| compound | case | method | remark | result |
|---|---|---|---|---|
| Cu(CF2C(O)CHC(CF3)O)(cod) adsorbed on Al/Cu-terminated η2-CuAl(001) (axes b < c < a) | cod: 1,5-cyclooctadiene | rev-vdW-DF2 | - | net Bader charge on the adsorbate -2.42 e; work function change on adsorption (one adsorbate per 1.48 nm²) -0.05 eV; highest harmonic wavenumber of the adsorbate 3080 cm-1 |
| atomic H on acac-precovered Ru(10-15) (2.4 acac/nm²) | 1.69 nm² cell, acac: acetylacetonate | rev-vdW-DF2 | - | net Bader charge on the adsorbate -0.24 e; work function change on adsorption -0.01 eV; highest harmonic wavenumber of the adsorbate 1131 cm-1 |
| CCHCHCC on Al-terminated D0₂₃-ZrAl3(110) | - | rev-vdW-DF2 | - | net Bader charge on the adsorbate -3.23 e; work function change on adsorption (one adsorbate per 1.47 nm²) -0.19 eV; highest harmonic wavenumber of the adsorbate 3054 cm-1 |
| Ni(CH2CHCH2)2 adsorbed on Ni-terminated δ-Ni2Si(100) (axes b < a < c) precovered with 2.9 CH2CHCH2 per nm² | 1.05 nm² cell | rev-vdW-DF2 | - | net Bader charge on the adsorbate -0.34 e; work function change on adsorption -0.07 eV; highest harmonic wavenumber of the adsorbate 3177 cm-1 |
| O2(ads) on Ir(211) with an initial acetylacetonate coverage of 1.6 per nm² | 1.82 nm² cell, acac: acetylacetonate | rev-vdW-DF2 | an adsorbed state may be short-lived; only a state on top of the layer, and a chemisorbed one may have been missed; the layer has a lower arrangement that the search missed; the search may have missed a lower arrangement of the layer | net Bader charge on the adsorbate -0.19 e; work function change on adsorption 0.16 eV; highest harmonic wavenumber of the adsorbate 1360 cm-1 |
| SiH2Cl adsorbed on Si-terminated tetragonal MoSi2(112) precovered with 8.1 Cl per nm² | 1.24 nm² cell | rev-vdW-DF2 | the surface itself rearranges; the layer rearranges into a higher form than its reference, and a lower one may exist; the layer has a lower arrangement that the search missed; may include a further rebuilding of the surface | net Bader charge on the adsorbate 0.08 e; work function change on adsorption -0.14 eV; highest harmonic wavenumber of the adsorbate 2186 cm-1 |
| GaEt3 adsorbed on bare Cu2O(111) | molecular adsorption, coverage 0.81 nm⁻² | r2SCAN+rVV10 | partly dissociated, with a bond stretched by over 18%; at best metastable, as a reacted form is lower in r2SCAN+rVV10 | net Bader charge on the adsorbate 0.17 e; vacuum level shift on adsorption -0.40 eV |
| Si3H8(ads) on TaSi2(10-12) with Si termination and a precoverage of 11.8 Si/nm² | slab area 1.53 × 10⁻¹⁴ cm² per cell | rev-vdW-DF2 | - | net Bader charge on the adsorbate -0.08 e; work function change on adsorption -0.04 eV; highest harmonic wavenumber of the adsorbate 2145 cm-1 |
| SiH3 adsorbed on Co/Si-terminated CoSi(100) precovered with 3.4 CH2CHCH2 per nm² | 1.17 nm² cell | rev-vdW-DF2 | the layer rearranges into a higher form than its reference, and a lower one may exist | net Bader charge on the adsorbate -0.02 e; work function change on adsorption 0.08 eV; highest harmonic wavenumber of the adsorbate 2098 cm-1 |
| C2H5 adsorbed on the Rh(111) surface precovered with 9.9 × 10^14 CO/cm² | slab area 1.01 × 10⁻¹⁴ cm² per cell | rev-vdW-DF2 | - | net Bader charge on the adsorbate 0.08 e; work function change on adsorption -0.50 eV; highest harmonic wavenumber of the adsorbate 3080 cm-1 |
| CoSi2(110) slab with Co/Si termination carrying adsorbed Co(CH3CH(CH3)NC(CH2)NCH(CH3)CH3) | - | rev-vdW-DF2 | - | net Bader charge on the adsorbate -1.60 e; work function change on adsorption (one adsorbate per 1.62 nm²) -0.84 eV; highest harmonic wavenumber of the adsorbate 3134 cm-1 |
| AlEt3 adsorbed on θ-TaN(0001), with a full layer of NH in the places of the next N | molecular adsorption, coverage 1.12 nm⁻² | r2SCAN+rVV10 | an idealized termination | net Bader charge on the adsorbate 0.03 e; work function change on adsorption 1.50 eV |
| O3 on the clean TiO2-terminated tetragonal SrTiO3(001) surface | molecular adsorption, coverage 0.83 nm⁻² | r2SCAN+rVV10 | the gap nearly closes, so it's sensitive to the cell and method; the real surface's reconstruction is left out | net Bader charge on the adsorbate -0.69 e; vacuum level shift on adsorption 0.51 eV; magnitude of the adsorbate's Hirshfeld spin moment 0.92 μB |